First-principles data

When the reaction Mo(CO)6 → Mo(CO)5* + CO* at a full inhibitor layer of pyridine (bound by pyridine → C5H4N* + ½ H2; 4.5 per nm²), less one molecule per cell, on bare TiN(100) surface (1.78 nm² cell) is calculated with rev-vdW-DF2//r2SCAN+rVV10 (remark: not checked against measurements; its electronic state is in doubt), the activation barrier (from the adsorbed state) is 1.34 eV.
When the reaction MoO2Cl2 → MoO2Cl* + Cl* (with one of the surface's O pulled off it and onto the Mo in the product's settled form) on amorphous HfO2 slab terminated by 6.7 F per nm² (1.19 nm² cell) is calculated with optB88-vdW//r2SCAN+rVV10 (remark: r2SCAN+rVV10 missed its lab check on barriers; includes a rearrangement of the surface; one patch of a glass that a learned potential made; the slab has a lower form), the activation barrier (from the adsorbed state) is 0.53 eV.